Calculated properties

[r²SCAN] barium scandium tantalum oxide Ba3Sc2TaO9 [P-3m1, #164], neutral Ta interstitial, simulation box of 30 atoms: near-Fermi-level density of states (DOS, window half-width ≈ 0.4 eV) = 0.097 states/eV per atom